{"compound": "SrAuBi", "space_group": "P-6m2", "method": "DFT-PBEsol", "remark": "without LO-TO splitting", "highest zone-center phonon frequency [cm⁻¹]": 134}
{"compound": "Au4Ta", "space_group": "I4/m", "method": "DFT-PBEsol", "remark": "without LO-TO splitting", "highest zone-center phonon frequency [cm⁻¹]": 148}
{"compound": "BeCaPH", "space_group": "P3m1", "method": "DFT-r2SCAN", "remark": "without LO-TO splitting", "highest zone-center phonon frequency [cm⁻¹]": 1454}
{"compound": "BiCsS2", "space_group": "R3m", "method": "DFT-r2SCAN", "remark": "without LO-TO splitting", "highest zone-center phonon frequency [cm⁻¹]": 252}
{"compound": "Mo3VS2Se6", "space_group": "P3m1", "method": "rVV10", "remark": "without LO-TO splitting", "highest zone-center phonon frequency [cm⁻¹]": 406}
{"compound": "MgCaRb2As2", "space_group": "P-4m2", "method": "DFT-PBEsol", "remark": "without LO-TO splitting", "highest zone-center phonon frequency [cm⁻¹]": 247}
{"compound": "SnCdCuAgTe4", "space_group": "I-4", "method": "MACE-MPA-0 (machine-learned potential)", "remark": "without LO-TO splitting", "highest zone-center phonon frequency [cm⁻¹]": 165}
{"compound": "PdV", "space_group": "Pmma", "method": "HISS", "remark": "without LO-TO splitting", "highest zone-center phonon frequency [cm⁻¹]": 238}
{"compound": "antiperovskite La3InO", "space_group": "Pm-3m", "system": "+2.25% uniaxial strain along [110]", "method": "SevenNet-l3i5 (machine-learned potential)", "remark": "without LO-TO splitting", "highest zone-center phonon frequency [cm⁻¹]": 267}
{"compound": "copper(II) metavanadate", "space_group": "P-1", "method": "DFT-PBEsol", "remark": "without LO-TO splitting", "highest zone-center phonon frequency [cm⁻¹]": 943}
{"compound": "Sc4PSe3", "space_group": "Pm-3m", "system": "-2% equibiaxial strain in (111)", "method": "DFT-HSE06", "remark": "without LO-TO splitting", "highest zone-center phonon frequency [cm⁻¹]": 307}
{"compound": "HfTiMoNi", "space_group": "F-43m", "method": "DFT-PBEsol", "remark": "without LO-TO splitting", "highest zone-center phonon frequency [cm⁻¹]": 242}